| Formula | Symmetry | System | Functional | Result |
|---|---|---|---|---|
| RhLi7 | Fm-3m | - | r²SCAN | enthalpy of formation -0.01 eV atom⁻¹ |
| V₂MoS₄Se₂ | No. 187 | - | rev-vdW-DF2 | magnetic moment per atom 0.16 Bohr magnetons per atom |
| D019 WCo3 | P63/mmc | spins alternating (0001) planes | GGA-PBEsol | crystal density 13.47 g/cm3; mean nearest-neighbour distance 2.459 Å |
| Sc₃Pd₂Hg | No. 123 | - | r²SCAN | atomic volume 19.0 Å3/atom |